{"formula": "monoclinic Hf2CoNi6", "sg": "C2/m", "case": "(0 0 1)-oriented surface, 5.9 Å thick layer", "xc": "optPBE-vdW", "remark": "doubtful: it includes the strain energy of another functional's geometry", "surface energy [J/m²]": 2.27}
{"formula": "monoclinic In2B2PAs3", "sg": "Cm", "xc": "PET-OMat-S (machine-learned potential)", "volume [Å³ per atom]": 20.1}
{"formula": "HfZrNi12Sb2", "sg": "I4/mmm", "xc": "TM", "calculated band gap [eV]": 0.00}
{"formula": "monoclinic Mg2TaN3", "sg": "C2/m", "case": "(0 1 0)-oriented surface, 13.9 Å thick layer", "xc": "optPBE-vdW", "surface energy [J/m²]": 3.15}
{"formula": "hexagonal BaCuSi", "sg": "P-6m2", "case": "(11-20)-oriented surface, 10.3 Å thick layer", "xc": "r²SCAN", "surface energy [J/m²]": 0.78}
{"formula": "orthorhombic HfZrCu3", "sg": "Cmcm", "xc": "HSE", "remark": "doubtful: it includes the strain energy of another functional's geometry", "formation energy [eV per atom]": -0.06}
{"formula": "triclinic La8AuZn2", "sg": "P-1", "case": "neutral gold on the zinc site, supercell of 33 atoms", "xc": "GGA-PBEsol", "density of states within about 0.4 eV of the Fermi level [states/eV per atom]": 1.134}
{"formula": "φ-AgIn2", "sg": "I4/mcm", "case": "substitutional sodium on the indium site, 1 out of 16", "xc": "HSE", "remark": "doubtful: it includes the strain energy of another functional's geometry", "substitution energy [eV]": -0.20}
{"formula": "monoclinic Zr3Cu4Al2", "sg": "C2/m", "case": "(0 0 1)-oriented surface, 14.1 Å thick layer", "xc": "r²SCAN", "work function [eV]": 3.95}
{"formula": "tetragonal Fe7Co5Ni2", "sg": "P4/mmm", "xc": "r²SCAN+rVV10", "density of states within about 0.4 eV of the Fermi level [states/eV per atom]": 0.681, "spin polarisation near the Fermi level [%]": -59.89, "largest spin moment on one atom [μB]": 3.137}
{"formula": "β1-trinickel silicide", "case": "substitutional sodium on the silicon site, 1 out of 8", "xc": "GGA-PBEsol", "lattice constant a [Å]": 3.482, "mean distance from the doped site to its 12 nearest neighbours [Å]": 2.550, "change in volume per atom [%]": 1.809}
{"formula": "RuPt2Al4", "sg": "R-3m", "case": "(10-11) surface, 10.8 Å film", "xc": "r²SCAN+rVV10", "remark": "doubtful: it includes the strain energy of another functional's geometry", "surface energy [J/m²]": 2.15}
{"formula": "Zr5GaIn2", "sg": "I4/mcm", "xc": "GGA-PBEsol", "density of states within about 0.4 eV of the Fermi level [states/eV per atom]": 1.074}
{"formula": "trigonal Ta4W2Mo3", "sg": "P-3m1", "xc": "MS1", "density of states within about 0.4 eV of the Fermi level [states/eV per atom]": 0.612}
{"formula": "monoclinic Au5Zn2Ga2", "sg": "C2/m", "xc": "r²SCAN", "remark": "doubtful: it includes the strain energy of another functional's geometry", "formation energy [eV per atom]": -0.15}
{"formula": "CaCuBi", "case": "film with its surfaces parallel to the (110) planes, t ≈ 9 Å, outermost Ca atoms replaced with Mg", "xc": "r²SCAN", "calculated smallest direct gap [eV]": 0.237}
{"formula": "tetragonal WIr2Ga", "sg": "P4/mmm", "case": "(1 1 0)-oriented surface, 4.0 Å thick layer", "xc": "HSEsol+SOC", "remark": "doubtful: it includes the strain energy of another functional's geometry", "surface energy [J/m²]": 2.99}
{"formula": "tetragonal SrZnSbF", "sg": "P4/nmm", "case": "neutral missing strontium atom, 32-atom cell, chemical potentials of the pure elements", "xc": "SevenNet-0+D3(BJ) (machine-learned potential)", "formation energy [eV]": 3.88}
{"formula": "tetragonal Hf2VGe2", "sg": "P4/mbm", "xc": "GGA-PBEsol", "formation energy [eV per atom]": -0.65}
{"formula": "orthorhombic CaAl2Se4", "sg": "Cccm", "case": "neutral aluminum self-interstitial, supercell of 28 atoms", "xc": "GGA-PBEsol", "remark": "doubtful", "net spin moment of the cell [μB]": 0.476, "largest spin moment on one atom [μB]": 0.118}
{"formula": "rhombohedral PdRuF6", "sg": "R-3", "xc": "GGA-PBEsol", "remark": "without LO-TO splitting", "highest zone-center phonon frequency [cm⁻¹]": 555}
{"formula": "trigonal La2Y3LuO9", "sg": "P3m1", "case": "neutral missing lanthanum atom (site 1 of 2), supercell of 45 atoms", "xc": "OFR2", "net spin moment of the cell [μB]": 3, "largest spin moment on one atom [μB]": 0.352}
{"formula": "monoclinic tungsten diarsenide", "sg": "C2/m", "xc": "HISS", "density of states within about 0.4 eV of the Fermi level [states/eV per atom]": 0.233}
{"formula": "triclinic silver(II) triflate", "sg": "P-1", "case": "two-dimensional crystal, N = 2 layers", "xc": "r²SCAN+D3(BJ)", "cleavage energy [J/m²]": 0.11}